## low-density amorphous InGaZnO₄ (5.24 g/cm³), defect-free, quenched sample 2
r2SCAN ΔSCF results
remark: such values missed their lab check; a learned potential made the glass
Δ[E_B(O 1s) − E_B(In 3d)] (mean binding energies, relative to crystalline In₂O₃): 0.16 eV
Δ[E_B(O 1s) − E_B(Ga 2p)] (mean binding energies, relative to crystalline β-Ga₂O₃): -0.27 eV
Δ[E_B(O 1s) − E_B(Zn 2p)] (mean binding energies, relative to crystalline ZnO): -0.30 eV

## amorphous 2:1:2 indium-gallium-zinc oxide, defect-free, quenched sample 4
HSE06 ΔSCF on r2SCAN geometries results
remark: such values missed their lab check; a learned potential made the glass
Δ[E_B(O 1s) − E_B(In 3d)] (mean binding energies, relative to crystalline In₂O₃): -0.05 eV
Δ[E_B(O 1s) − E_B(Ga 2p)] (mean binding energies, relative to crystalline β-Ga₂O₃): -0.43 eV
Δ[E_B(O 1s) − E_B(Zn 2p)] (mean binding energies, relative to crystalline ZnO): -0.46 eV

## amorphous 3:1:1 indium-gallium-zinc oxide, defect-free, quenched sample 3
HSE06 ΔSCF on r2SCAN geometries results
remark: such values missed their lab check; a learned potential made the glass
Δ[E_B(O 1s) − E_B(In 3d)] (mean binding energies, relative to crystalline In₂O₃): 0.02 eV
Δ[E_B(O 1s) − E_B(Ga 2p)] (mean binding energies, relative to crystalline β-Ga₂O₃): -0.41 eV
Δ[E_B(O 1s) − E_B(Zn 2p)] (mean binding energies, relative to crystalline ZnO): -0.41 eV

## amorphous 2:1:1 indium-gallium-zinc oxide, defect-free
LAK ΔSCF on r2SCAN geometries results
remark: such values missed their lab check; a learned potential made the glass
change in the mean binding-energy difference O 1s less In 3d (relative to crystalline In2O3, highest of 7 quenched samples): 0.11 eV
1-sigma scatter of the change in the average XPS binding energy difference O 1s − In 3d (7 quenched samples): 0.04 eV
change in the mean binding-energy difference O 1s less Zn 2p (relative to crystalline ZnO, mean over 7 quenched samples): -0.41 eV
change in the mean binding-energy difference O 1s less Zn 2p (relative to crystalline ZnO, lowest of 7 quenched samples): -0.54 eV
change in the mean binding-energy difference O 1s less Zn 2p (relative to crystalline ZnO, highest of 7 quenched samples): -0.21 eV
1-sigma scatter of the change in the average XPS binding energy difference O 1s − Zn 2p (7 quenched samples): 0.11 eV

## amorphous 4:2:3 indium-gallium-zinc oxide, defect-free, quenched sample 6
HSE06 ΔSCF on r2SCAN geometries results
remark: such values missed their lab check; a learned potential made the glass
Δ[E_B(O 1s) − E_B(In 3d)] (mean binding energies, relative to crystalline In₂O₃): 0.07 eV
Δ[E_B(O 1s) − E_B(Ga 2p)] (mean binding energies, relative to crystalline β-Ga₂O₃): -0.29 eV
Δ[E_B(O 1s) − E_B(Zn 2p)] (mean binding energies, relative to crystalline ZnO): -0.20 eV

## amorphous 10:1:1 indium-gallium-zinc oxide, defect-free, quenched sample 4
r2SCAN ΔSCF results
remark: such values missed their lab check; a learned potential made the glass
Δ[E_B(O 1s) − E_B(In 3d)] (mean binding energies, relative to crystalline In₂O₃): -0.16 eV
Δ[E_B(O 1s) − E_B(Ga 2p)] (mean binding energies, relative to crystalline β-Ga₂O₃): -0.40 eV
Δ[E_B(O 1s) − E_B(Zn 2p)] (mean binding energies, relative to crystalline ZnO): -0.61 eV

## amorphous 3:1:2 indium-gallium-zinc oxide, defect-free, quenched sample 3
r2SCAN ΔSCF results
remark: such values missed their lab check; a learned potential made the glass
Δ[E_B(O 1s) − E_B(In 3d)] (mean binding energies, relative to crystalline In₂O₃): 0.07 eV
Δ[E_B(O 1s) − E_B(Ga 2p)] (mean binding energies, relative to crystalline β-Ga₂O₃): -0.39 eV
Δ[E_B(O 1s) − E_B(Zn 2p)] (mean binding energies, relative to crystalline ZnO): -0.47 eV

## amorphous 2:1:3 indium-gallium-zinc oxide, defect-free, quenched sample 2
LAK ΔSCF on r2SCAN geometries results
remark: such values missed their lab check; a learned potential made the glass
Δ[E_B(O 1s) − E_B(In 3d)] (mean binding energies, relative to crystalline In₂O₃): -0.01 eV
Δ[E_B(O 1s) − E_B(Ga 2p)] (mean binding energies, relative to crystalline β-Ga₂O₃): -0.36 eV
Δ[E_B(O 1s) − E_B(Zn 2p)] (mean binding energies, relative to crystalline ZnO): -0.32 eV